DFT results

At the SevenNet-0 (machine-learned potential) level, LaLu<sub>5</sub>Nb<sub>2</sub>O<sub>14</sub> [C2/m, No. 12] (remark: doubtful: the cell and its end members may not have kept one structure) shows a mixing energy relative to La<sub>3</sub>NbO<sub>7</sub> and Lu<sub>3</sub>NbO<sub>7</sub> in the Cmcm structure of -24.23 meV atom⁻¹.